Calculated properties

TaMoRhCu5 [Amm2], 1 + 1 superlattice by r2SCAN meta-GGA -> E_form 0.14 eV/atom
Sb2S2Te, sheet by r²SCAN+D3(BJ) -> IP 6.03 eV
LaCmBr3Cl3 [P-6], SL with (m, n) = (1, 1) by r2SCAN meta-GGA (remark: doubtful: it includes the strain energy of another functional's geometry) -> E_form -2.48 eV/atom
NbNiPd [Pmmm], 1 + 1 superlattice by SevenNet-l3i5 (machine-learned potential) -> E_form -0.33 eV/atom